{"compound": "PdZr2Si2", "space_group": "C2/m, no. 12", "method": "r2SCAN", "CIELAB lightness": 76, "colour parameter a*": 0.00, "b* coordinate in CIELAB colour space": 5, "C*": 5}
{"compound": "PdCs4Ge2O7", "space_group": "P-1, no. 2", "method": "r2SCAN", "DOS effective mass md* of the conduction band [m0]": 4.1, "conduction-band effective DOS at 300 K [per cm³]": 2.1e+20, "energy separation to the next conduction band [eV]": 0.64, "effective mass (holes) [m0]": 17, "valence band DOS mass [m0]": 13, "effective density of states in the valence band at 300 K [per cm³]": 1.2e+21}
{"compound": "Bi14O16(SO2)(SO4)4", "space_group": "C2", "method": "HSE06", "calculated band-gap energy [eV]": 2.09}
{"compound": "HfBa2O4", "space_group": "Pbam, no. 55", "method": "r2SCAN", "stiffness coefficient c11 [GPa]": 177, "stiffness coefficient c12 [GPa]": 101, "stiffness coefficient c13 [GPa]": 50.8, "stiffness coefficient c22 [GPa]": 141, "stiffness coefficient c23 [GPa]": 61.2, "stiffness coefficient c33 [GPa]": 219}